DFT results

At the PET-OMat-S (machine-learned potential) level, Al2NiCu5 in Pn-3m shows an E_f of -0.22 eV/atom.

According to DFT-PBEsol, Co2Hf3Si3 in Cmcm has an E_f of -0.91 eV/atom.

According to DFT-PBE, TaVSr2O6 in P4/mmm has an E_f of -2.88 eV/atom.

According to RPBE+D3, Al2PSb in P3m1 (remark: doubtful: it includes the strain energy of another functional's geometry) has an E_f of -0.32 eV/atom.

According to DFT (LDA), VSe2 in P-3m1 (remark: not the ground state; doubtful: it includes the strain energy of another functional's geometry) has an E_f of -0.72 eV/atom.

According to DFT-r2SCAN, Ta3Mo2C5 in Immm has an E_f of -0.40 eV/atom.

At the r2SCAN+D3(BJ) level, GaCuPCl in I2_12_12_1 (remark: doubtful: it includes the strain energy of another functional's geometry) shows an E_f of -0.41 eV/atom.

At the MACE-MPA-0 (machine-learned potential) level, CdGePAs in R3m shows an E_f of 0.06 eV/atom.